Simulation summary

Compound, Space group, Theory, Result, measured
Ce2Br3Cl2, C2/m, r2SCAN+U, maximum local spin magnetic moment μ_spin within a sphere 1.36 μ_B, -
CuGd2NaS4, "Cmcm, No. 63", r2SCAN, maximum local spin magnetic moment μ_spin within a sphere 6.96 μ_B; relative energy of the lowest-lying non-altermagnetic spin structure (lowest altermagnet taken as zero) -2.9 meV per magnetic atom, -
Zr5MnZn4, P4/mmm, r2SCAN, maximum local spin magnetic moment μ_spin within a sphere 3.40 μ_B, -
MnHfB4, "Pbam, No. 55", r2SCAN, maximum local spin magnetic moment μ_spin within a sphere 1.65 μ_B; relative energy of the lowest-lying non-altermagnetic spin structure (lowest altermagnet taken as zero) -15 meV per magnetic atom, -
Sn2Ni2Ce, "I4/mmm, No. 139", r2SCAN, maximum local spin magnetic moment μ_spin within a sphere 1.00 μ_B, -
TaCu2Sr3O9, "P-3m1, No. 164", r2SCAN, maximum local spin magnetic moment μ_spin within a sphere 0.42 μ_B, -
MnCaO3, "R-3, No. 148", r2SCAN+U, maximum local spin magnetic moment μ_spin within a sphere 2.64 μ_B, "MnCaO3 (perovskite, Pnma): ordered moment = 2.7 μB (for Mn, 97% of Mn as Mn4+)"
CmAlH6, "R-3m, No. 166", r2SCAN, maximum local spin magnetic moment μ_spin within a sphere 6.36 μ_B, -